DFT results

r2SCAN meta-GGA predicts that K₂PdAs₂ in Cmcm has a ρ of 4.15 g/cm³, a formation energy with respect to competing phases of 189 meV atom⁻¹ and a total density of states (TDOS) at EF of 0.65 per eV per atom.
r2SCAN meta-GGA gives VOF in Pmn21 a spin polarisation of the current along its most favourable direction of 0.0 %, a max. AM spin splitting of 0.00 eV, an average altermagnetic spin splitting of 0.000 eV and a stabilization energy of the best altermagnetic state over the best non-altermagnetic state of -166.9 meV per magnetic atom.